Calculated properties

At the r2SCAN+rVV10 level, CdLuCsTe3 in Cmcm, No. 63 shows a 5p-projected electron count per Cs site in the occupied bands of 6.0, a centre of gravity of the occupied Cs 5p states with respect to the top of the valence band of -8.66 eV, a 5d-projected electron count per Lu site in the occupied bands of 1.9, a 4f-projected electron count per Lu site in the occupied bands of 14, a centre of gravity of the occupied Lu 4f states with respect to the top of the valence band of -5.20 eV and a 4d-projected electron count per Cd site in the occupied bands of 10. According to r²SCAN, Zn5Rh2La4 in P2/m, No. 10 has a 5d-projected electron count per La site in the occupied bands of 2.5, a centroid of the occupied La 5d PDOS (EF = 0) of -2.02 eV, a 4f-projected electron count per La site in the occupied bands of 0.2, a centroid of the occupied La 4f PDOS (EF = 0) of -1.69 eV, a 4d-projected electron count per Rh site in the occupied bands of 8.4 and a centroid of the occupied Rh 4d PDOS (EF = 0) of -2.53 eV. At the r2SCAN+rVV10 level, C4H12N4O7Zn in P-1, No. 2 shows a 2p-projected electron count per N site in the occupied bands of 3.0, a centre of gravity of the occupied N 2p states with respect to the top of the valence band of -6.03 eV, a 1s-projected electron count per H site in the occupied bands of 0.6 and a centre of gravity of the occupied H 1s states with respect to the top of the valence band of -5.16 eV. According to r2SCAN+rVV10, BaAs2 in Pc, No. 7 has a 5p-projected electron count per Ba site in the occupied bands of 6.0, a centre of gravity of the occupied Ba 5p states with respect to the top of the valence band of -13.56 eV, a 4s-projected electron count per As site in the occupied bands of 1.7, a centre of gravity of the occupied As 4s states with respect to the top of the valence band of -10.51 eV, a 4p-projected electron count per As site in the occupied bands of 3.9 and a centre of gravity of the occupied As 4p states with respect to the top of the valence band of -2.64 eV. According to r2SCAN+rVV10, Sn2ZrF8 in C2/m, No. 12 has a 4d-projected electron count per Zr site in the occupied bands of 1.4, a centre of gravity of the occupied Zr 4d states with respect to the top of the valence band of -5.04 eV, a 5s-projected electron count per Sn site in the occupied bands of 1.8, a centre of gravity of the occupied Sn 5s states with respect to the top of the valence band of -2.83 eV, a 5p-projected electron count per Sn site in the occupied bands of 0.7 and a centre of gravity of the occupied Sn 5p states with respect to the top of the valence band of -4.09 eV. According to r2SCAN+rVV10, C4H4Mo2N2O6 in Pbca has a 2p-projected electron count per N site in the occupied bands of 3.6, a centre of gravity of the occupied N 2p states with respect to the top of the valence band of -4.38 eV, a 1s-projected electron count per H site in the occupied bands of 0.7 and a centre of gravity of the occupied H 1s states with respect to the top of the valence band of -5.84 eV. According to r²SCAN, Zr6As2O in C2/m, No. 12 has a 4d-projected electron count per Zr site in the occupied bands of 3.0, a centroid of the occupied Zr 4d PDOS (EF = 0) of -1.92 eV, a 4s-projected electron count per As site in the occupied bands of 1.5, a centroid of the occupied As 4s PDOS (EF = 0) of -11.98 eV, a 4p-projected electron count per As site in the occupied bands of 3.7 and a centroid of the occupied As 4p PDOS (EF = 0) of -4.15 eV. According to r2SCAN+U, Ba2CuMnAl2F14 in C2/c has a 3p-projected electron count per Al site in the occupied bands of 0.5, a centre of gravity of the occupied Al 3p states with respect to the top of the valence band of -5.34 eV, a 2p-projected electron count per F site in the occupied bands of 5.7 and a centre of gravity of the occupied F 2p states with respect to the top of the valence band of -4.00 eV. At the r2SCAN+rVV10 level, C8H10N4Se2 in C2/c, No. 15 shows a 4p-projected electron count per Se site in the occupied bands of 3.9 and a centre of gravity of the occupied Se 4p states with respect to the top of the valence band of -2.61 eV. According to r²SCAN, Ti2ZrCaO7 in C2/c, No. 15 has a 4d-projected electron count per Zr site in the occupied bands of 1.7, a centre of gravity of the occupied Zr 4d states with respect to the top of the valence band of -2.98 eV, a 3d-projected electron count per Ti site in the occupied bands of 1.9, a centre of gravity of the occupied Ti 3d states with respect to the top of the valence band of -3.07 eV, a 2p-projected electron count per O site in the occupied bands of 5.0 and a centre of gravity of the occupied O 2p states with respect to the top of the valence band of -2.12 eV. At the r2SCAN+rVV10 level, ZnAu2SiTe4 in I-42m shows a 5d-projected electron count per Au site in the occupied bands of 9.7, a centroid of the occupied Au 5d PDOS (EF = 0) of -4.30 eV, a 3d-projected electron count per Zn site in the occupied bands of 10, a centroid of the occupied Zn 3d PDOS (EF = 0) of -7.87 eV, a 3p-projected electron count per Si site in the occupied bands of 2.5 and a 5s-projected electron count per Te site in the occupied bands of 1.8. At the r2SCAN+rVV10 level, C12H8ClNO5S in P-1, No. 2 shows a 2p-projected electron count per C site in the occupied bands of 2.8, a centre of gravity of the occupied C 2p states with respect to the top of the valence band of -4.62 eV, a 1s-projected electron count per H site in the occupied bands of 0.7, a centre of gravity of the occupied H 1s states with respect to the top of the valence band of -5.57 eV, a 2p-projected electron count per O site in the occupied bands of 4.5 and a centre of gravity of the occupied O 2p states with respect to the top of the valence band of -3.83 eV. At the r²SCAN level, BaNO3Cl in Pnma, No. 62 shows a 5p-projected electron count per Ba site in the occupied bands of 6.0, a centre of gravity of the occupied Ba 5p states with respect to the top of the valence band of -10.41 eV, a 2p-projected electron count per N site in the occupied bands of 1.8, a centre of gravity of the occupied N 2p states with respect to the top of the valence band of -7.75 eV, a 3p-projected electron count per Cl site in the occupied bands of 5.8 and a centre of gravity of the occupied Cl 3p states with respect to the top of the valence band of -0.72 eV. According to r²SCAN, RuMg2Ge in P6_3/mmc, No. 194 has a 4d-projected electron count per Ru site in the occupied bands of 7.9, a centroid of the occupied Ru 4d PDOS (EF = 0) of -2.01 eV, a 4s-projected electron count per Ge site in the occupied bands of 1.5, a centroid of the occupied Ge 4s PDOS (EF = 0) of -9.05 eV, a 4p-projected electron count per Ge site in the occupied bands of 3.3 and a centroid of the occupied Ge 4p PDOS (EF = 0) of -3.37 eV. At the r2SCAN+rVV10 level, InNaGeSe4 in I-4, No. 82 shows a 4p-projected electron count per Se site in the occupied bands of 4.5 and a centre of gravity of the occupied Se 4p states with respect to the top of the valence band of -1.68 eV. At the r2SCAN+rVV10 level, thallium(I) chloride (TlCl) in Cmcm, No. 63 shows a 6s-projected electron count per Tl site in the occupied bands of 1.8, a centre of gravity of the occupied Tl 6s states with respect to the top of the valence band of -3.50 eV, a 6p-projected electron count per Tl site in the occupied bands of 0.8, a 3p-projected electron count per Cl site in the occupied bands of 5.4 and a centre of gravity of the occupied Cl 3p states with respect to the top of the valence band of -2.08 eV. According to r2SCAN+rVV10, Hg2AsCl2 in C2/m, No. 12 has a 3p-projected electron count per Cl site in the occupied bands of 5.7 and a centre of gravity of the occupied Cl 3p states with respect to the top of the valence band of -1.78 eV. According to r²SCAN, AlCu2La8 in C2/m, No. 12 has a 3p-projected electron count per Al site in the occupied bands of 2.0 and a centroid of the occupied Al 3p PDOS (EF = 0) of -1.37 eV. At the r2SCAN+U level, RuFeBaO6 in P312, No. 149 shows a 5p-projected electron count per Ba site in the occupied bands of 5.9, a centroid of the occupied Ba 5p PDOS (EF = 0) of -11.16 eV, a 3d-projected electron count per Fe site in the occupied bands of 5.6, a centroid of the occupied Fe 3d PDOS (EF = 0) of -5.70 eV, a 4d-projected electron count per Ru site in the occupied bands of 5.3 and a centroid of the occupied Ru 4d PDOS (EF = 0) of -5.53 eV. According to r²SCAN, Sn12GaCa3 in P4/mmm, No. 123 has a 5p-projected electron count per Sn site in the occupied bands of 2.6 and a centroid of the occupied Sn 5p PDOS (EF = 0) of -2.92 eV. According to r2SCAN+U, LaMnO3 in Pm-3m has a 2p-projected electron count per O site in the occupied bands of 5.0 and a centroid of the occupied O 2p PDOS (EF = 0) of -4.89 eV. At the r2SCAN+rVV10 level, C12H12CuN8 in P-1, No. 2 shows a 3d-projected electron count per Cu site in the occupied bands of 9.3, a centre of gravity of the occupied Cu 3d states with respect to the top of the valence band of -2.32 eV, a 2p-projected electron count per C site in the occupied bands of 2.7, a centre of gravity of the occupied C 2p states with respect to the top of the valence band of -5.86 eV, a 2p-projected electron count per N site in the occupied bands of 3.3 and a centre of gravity of the occupied N 2p states with respect to the top of the valence band of -5.04 eV. According to r²SCAN, SnCu2La5 in I4/mcm, No. 140 has a 5d-projected electron count per La site in the occupied bands of 2.3, a centroid of the occupied La 5d PDOS (EF = 0) of -1.44 eV, a 4f-projected electron count per La site in the occupied bands of 0.1, a centroid of the occupied La 4f PDOS (EF = 0) of -1.15 eV, a 3d-projected electron count per Cu site in the occupied bands of 9.7 and a centroid of the occupied Cu 3d PDOS (EF = 0) of -3.18 eV. According to r2SCAN+U, TaCr2BiO8 in Cmmm, No. 65 has a 6s-projected electron count per Bi site in the occupied bands of 1.0, a centre of gravity of the occupied Bi 6s states with respect to the top of the valence band of -9.88 eV, a 6p-projected electron count per Bi site in the occupied bands of 1.1, a centre of gravity of the occupied Bi 6p states with respect to the top of the valence band of -5.38 eV, a 3d-projected electron count per Cr site in the occupied bands of 4.0 and a centre of gravity of the occupied Cr 3d states with respect to the top of the valence band of -2.32 eV.